First-principles data

CdSe in P42/mnm, (001) surface, 8.6 Å film by Stillinger-Weber (force field) → specific surface energy 0.72 J/m2
VMnCuO4 in Cmcm, #63, titanium replacing vanadium (Ti_V), 1 in 4 by r²SCAN (remark: not the ground state) → total magnetic moment per cell 19 μB, largest atomic spin magnetic moment 4.415 μB
SnMgAt4, neutral astatine vacancy (V_At) (next to 1 Mg and 2 Sn) in a sheet, 36-atom cell by HSE (remark: doubtful) → theoretical max. energy gap near E_F 0.985 eV
Cu3Ag2, slab model of the (101) surface, about 8 Å thick by vdW-DF-cx → N(E) within ~0.2 eV of E_F 0.335 states/eV per atom
Ni2TiSiGe in Fmm2, #42 by PBEsol+DMFT → highest long-lived on-site d-electron moment in the paramagnetic (PM) phase 0.190 μB, maximum equal-time d-shell moment 1.643 μB, quasiparticle mass enhancement factor m*/m_b 1.254
NiZrSi2 in Cmcm, #63, (001)-oriented surface, 13.4 Å film by r²SCAN → N(E) within ~0.2 eV of E_F 0.299 states/eV per atom
AlZnPd2Sr in I-4m2, #119, (100)-oriented surface, 8.3 Å film by rev-vdW-DF2 (remark: doubtful: it includes the strain energy of another functional's geometry) → specific surface energy 1.11 J/m2
Zn2SnMgO4 in Cm, #8, (010)-oriented surface, 5.0 Å film by GGA-PBEsol → electron affinity 2.68 eV
GaCo2Cr in Fm-3m, #225, molybdenum replacing chromium (Mo_Cr), 1 in 8 by GGA-PBEsol → substitution energy E_sub -0.04 eV
1T-PdSe2, freestanding sheet, 3 layers by rVV10 → energy of cleavage 0.79 J/m2
HgAgSI in Pmma, #51, selenium replacing iodine (Se_I) (6-fold site), 1 in 8 by sX-LDA → theoretical max. energy gap near E_F 1.205 eV, theoretical energy separation between the highest filled and lowest empty states 0.425 eV, total magnetic moment per cell 1 μB, largest atomic spin magnetic moment 0.454 μB
Nb4Ta2As3P3 in Cm, #8, molybdenum replacing niobium (Mo_Nb) (site 1 of 4), 1 in 12 by GGA-PBEsol → substitution energy E_sub 0.80 eV
SnK2Cs2GeF12 in C2, #5 by GGA-PBEsol → volume per atom 21.8 Å³/atom
Heusler InNi2Zr, (110)-oriented surface, 6.6 Å film by MS-PBEl → N(E) within ~0.2 eV of E_F 0.576 states/eV per atom
LaSiO3F in P-62m by r²SCAN → ΔH_f -3.36 eV atom⁻¹
AlIn6Sb7 in Cm, #8, tin replacing indium (Sn_In) (site 4 of 6), 1 in 18 by MACE-MPA-0 (machine-learned potential) → substitution energy E_sub 0.54 eV
NbTiZr2N4 in P4mm, #99, (110)-oriented surface, 4.4 Å film by r2SCAN+SOC → N(E) within ~0.2 eV of E_F 0.572 states/eV per atom
ZnAg2F5 in Cmcm, #63, (001)-oriented surface, 15.9 Å film by HISS (remark: doubtful: it includes the strain energy of another functional's geometry) → specific surface energy 0.25 J/m2
delta-WC, sulfur replacing carbon (S_C), 1 in 18 by GGA-PBEsol → N(E) within ~0.4 eV of E_F 0.123 states/eV per atom
FeCl4 in Cmmm, #65, neutral chlorine vacancy (V_Cl) (2-fold site), 40-atom cell, Fe-rich by SevenNet-l3i5 (machine-learned potential) (remark: doubtful: it includes the strain energy of another functional's geometry) → formation energy -0.18 eV
Ga3PdSr2 in P-6m2, #187, (11-20)-oriented surface, 4.3 Å film by r²SCAN → specific surface energy 0.87 J/m2
V2TiTa3C6 in P3m1, #156, boron replacing carbon (B_C) (site 2 of 6), 1 in 24 by r²SCAN (remark: doubtful: the cells may differ in a second way, such as a distortion that only some of them made, so their differences needn't come from the stated change) → N(E) within ~0.4 eV of E_F 0.372 states/eV per atom
Au6SrGe in R-3m, #166 by DFT-LDA → theoretical VBM–CBM gap 0.00 eV
SnInAg in R3m, #160, (11-20)-oriented surface, 8.4 Å film by BEEF-vdW → WF 4.22 eV
Pd5CuIn2 in Pbam by GGA-PBEsol → N(E) within ~0.4 eV of E_F 0.434 states/eV per atom
Ga6In2Se7S in Cm, #8 by rVV10 → ΔH_f -0.55 eV atom⁻¹
TiHf3C2N2 in C2/m, #12, neutral carbon vacancy (V_C) (next to 6 Hf), 48-atom cell by r²SCAN → average outward displacement of the defect's nearest neighbors 0.091 Å, largest host-atom relaxation distance 0.098 Å
NaO2Cl in C2/c, #15, (100)-oriented surface, 8.7 Å film by HSE → electron affinity 1.50 eV
Cr4VTe8 in P-3m1 by GGA-PBEsol → N(E) within ~0.4 eV of E_F 0.589 states/eV per atom, spin polarisation in the vicinity of the Fermi level 65.99 %, largest atomic spin magnetic moment 2.959 μB
Ta2O5 in Cmmm, #65, tin replacing tantalum (Sn_Ta), 25% Sn by DD-r2SCANH → theoretical max. energy gap near E_F 3.259 eV, theoretical energy separation between the highest filled and lowest empty states 0.143 eV, total magnetic moment per cell 1 μB, largest atomic spin magnetic moment 0.226 μB; vs measured: undoped Ta2O5 (phase not stated): band gap 4.2 eV (300 K)
Sc5Si2Sb in Fmmm, #69, lutetium replacing scandium (Lu_Sc) (4-fold site), 1 in 20 by r2SCAN+SOC → N(E) within ~0.4 eV of E_F 1.074 states/eV per atom
ordered Ta0.5Nb0.5N in P-62m, #189, (10-10)-oriented surface, 5.9 Å film by HSE (remark: doubtful) → N(E) within ~0.2 eV of E_F 0.436 states/eV per atom